First-principles data

At the PBE+D3(BJ) level, Bi2SSeTe (R3m) shows a lattice parameter a of 4.171 Å, a c lattice constant of 28.67 Å, a density of 7.572 g/cm3, a mean nearest-neighbor separation of 2.948 Å, a shortest S–X distance (X in the first shell) of 2.964 Å and a longest S bond length in the first coordination shell of 3.003 Å.
According to r2SCAN, Zr2InC MAX phase (uniaxially strained by -2% along [0001]) has a lattice parameter a of 3.376 Å, a c lattice constant of 14.75 Å, a density of 7.055 g/cm3, a mean nearest-neighbor separation of 2.512 Å, a shortest In–X distance (X in the first shell) of 3.139 Å and a longest In bond length in the first coordination shell of 3.376 Å. As measured, unstrained Zr2InC (MAX phase, P63/mmc) has a = 3.34, c = 14.91 Å. As measured, unstrained Zr2InC (P63/mmc) has a density of 7.1 g/cm³ (theoretical density from lattice parameters).
According to PBEsol, GaB4P5 (Cm) (-1.2% biaxial strain in the (001) plane) has a lattice parameter a of 10.87 Å, a cell length b of 3.262 Å, a c lattice constant of 8.164 Å, a density of 3.493 g/cm3, a mean nearest-neighbor separation of 1.987 Å and a shortest P–X distance (X in the first shell) of 1.937 Å.
At the PBE level, HfZr2GeO8 (Cm) shows a lattice parameter a of 11.21 Å, a cell length b of 3.962 Å, a c lattice constant of 7.835 Å, a density of 5.724 g/cm3, a mean nearest-neighbor separation of 1.994 Å and an interaxial angle β in the conventional cell of 110.6 deg.
At the PBE level, Fe7Co4Ni3 intermetallic (P4/mmm) (uniaxially strained by -2% along [001]) shows a lattice parameter a of 2.724 Å, a c lattice constant of 21.72 Å, a density of 8.269 g/cm3, a mean nearest-neighbor separation of 2.465 Å, a shortest Co–X distance (X in the first shell) of 2.431 Å and a longest Co bond length in the first coordination shell of 3.010 Å.
According to PBEsol, SnGeSiN4 (Cm) (ε_biax = +0.5% in the (001) plane) has a lattice parameter a of 10.25 Å, a cell length b of 5.968 Å, a c lattice constant of 5.907 Å, a density of 6.203 g/cm3, a mean nearest-neighbor separation of 1.908 Å and a shortest N–X distance (X in the first shell) of 1.778 Å.
At the PBE+D3(BJ) level, HfSSe (P3m1) shows a lattice parameter a of 3.655 Å, a c lattice constant of 5.928 Å, a density of 7.009 g/cm3 and a mean nearest-neighbor separation of 2.579 Å.
At the PBEsol level, Co2Pd intermetallic (P-6m2) shows a lattice parameter a of 2.596 Å, a c lattice constant of 12.33 Å, a density of 10.35 g/cm3 and a mean nearest-neighbor separation of 2.507 Å.
According to PBE, BaSrSb4O12 (P2/m) (ε_biax = -0.75% in the (001) plane) has a lattice parameter a of 5.334 Å, a cell length b of 9.241 Å, a c lattice constant of 5.715 Å, a density of 5.329 g/cm3, a mean nearest-neighbor separation of 2.087 Å and a shortest Ba–X distance (X in the first shell) of 2.686 Å.
At the PBE level, the cadmium mercury zinc sulfide Cd4HgZnS6 (Cm) (P = 2 GPa) shows a lattice parameter a of 17.91 Å, a cell length b of 4.086 Å, a c lattice constant of 8.201 Å, a density of 5.164 g/cm3, a mean nearest-neighbor separation of 2.472 Å and a shortest Hg–X distance (X in the first shell) of 2.547 Å.
At the PBE level, Tb3GeCoSe7 (P63) shows a lattice parameter a of 10.09 Å and a c lattice constant of 6.407 Å.
According to PBEsol, ScAlN2 (Pm) has a lattice parameter a of 5.248 Å, a cell length b of 3.030 Å, a c lattice constant of 7.387 Å, a density of 4.239 g/cm3, a mean nearest-neighbor separation of 2.091 Å and an interaxial angle β in the conventional cell of 90.13 deg.